Calculated properties

PBEsol predicts that a tetragonal tungsten germanide WGe2(001) slab (No. 139) (16.4 Å thick) has a surface energy of 1.85 J/m².
PBE predicts that a monoclinic scandium indium aluminum nitride Sc2InAlN4(010) slab (No. 12) (4.8 Å thick) has a surface energy of 2.25 J/m².
PBEsol gives the (0001) surface of AgMg3 (P63/mmc) (4.9 Å film) a surface energy of 0.79 J/m².
PBE predicts that a 15R-SZn(11-20) slab (5.8 Å thick) has a surface energy of 0.43 J/m².
PET-OMat-S (machine-learned potential) gives a monoclinic intermetallic W3Mo2(001) slab (No. 12) (14.9 Å thick) a surface energy of 3.20 J/m².
PET-OMat-S (machine-learned potential) predicts that an orthorhombic titanium tantalum silicide TiTaSi2(100) slab (No. 71) (5.4 Å thick) has a surface energy of 1.91 J/m².
MACE-MPA-0 (machine-learned potential) predicts that a cubic intermetallic HfOs(110) slab (No. 221) (6.8 Å thick) has a surface energy of 2.35 J/m².
LDA gives an alpha-OTi(010) slab (No. 12) (8.2 Å thick) a surface energy of 1.55 J/m².
PBEsol gives a tetragonal tungsten molybdenum silicide WMoSi4(001) slab (No. 141) (15.6 Å thick) a surface energy of 2.71 J/m².
PBE gives an anti-CdI2-type OTi2(10-11) slab (11.4 Å thick) a surface energy of 1.56 J/m².
PBE gives a tetragonal intermetallic BaAl4(100) slab (No. 139) (18.1 Å thick) (remark: doubtful: it includes the strain energy of another functional's geometry) a surface energy of 0.75 J/m².
MACE-MPA-0 (machine-learned potential) predicts that a hexagonal gallium selenide GaSe(10-10) slab (No. 194) (9.8 Å thick) has a surface energy of 0.23 J/m².
r²SCAN predicts that an orthorhombic tantalum niobium phosphide TaNbP2(010) slab (No. 44) (10.0 Å thick) has a surface energy of 2.84 J/m².
PBEsol predicts that a rhombohedral CdMgSSe(11-20) slab (No. 160) (8.3 Å thick) has a surface energy of 0.44 J/m².
LDA predicts that a hexagonal CCaFKO3(11-20) slab (No. 187) (10.3 Å thick) (remark: doubtful: it includes the strain energy of another functional's geometry) has a surface energy of 0.62 J/m².
rigid-ion Morse (force field) gives the (100) surface of rutile SnO2 (P42/mnm) (9.7 Å film) a surface energy of 2.20 J/m².
PBE gives a rhombohedral Be3CdS2Te2(11-20) slab (No. 160) (5.9 Å thick) a surface energy of 0.30 J/m².
PBE predicts that an orthorhombic gallium aluminum nitride GaAl2N3(100) slab (No. 36) (14.1 Å thick) (remark: doubtful: it includes the strain energy of another functional's geometry) has a surface energy of 2.25 J/m².
PBEsol gives a CuPt-ordered GaInP2(11-20) slab (4.0 Å thick) a surface energy of 0.58 J/m².
PET-OMat-S (machine-learned potential) predicts that a tetragonal lanthanum iron phosphide LaFe2P2(101) slab (No. 139) (7.1 Å thick) has a surface energy of 1.56 J/m².
PET-OMat-S (machine-learned potential) gives a rhombohedral strontium nitride Sr2N(11-20) slab (No. 166) (7.6 Å thick) a surface energy of 0.39 J/m².
r²SCAN gives a tetragonal niobium phosphide NbP(110) slab (No. 109) (10.6 Å thick) (remark: doubtful: it includes the strain energy of another functional's geometry) a surface energy of 2.28 J/m².
r²SCAN gives the (111) surface of PdTe2 (Pa-3) (7.6 Å film) a surface energy of 0.47 J/m².
PBE predicts that a monoclinic hafnium titanium oxide HfTiO4(001) slab (No. 13) (7.6 Å thick) (remark: doubtful: it includes the strain energy of another functional's geometry) has a surface energy of 1.05 J/m².